compound & symmetry & case & method & remark & εs \\
\hline
CaMg3H4As4 & P2 & - & PBEsol & doubtful & 15 \\
PbSiO3 & Pm-3m & biaxially strained by -4.5% in the (001) plane, cell otherwise fixed & PBEsol & - & 42 \\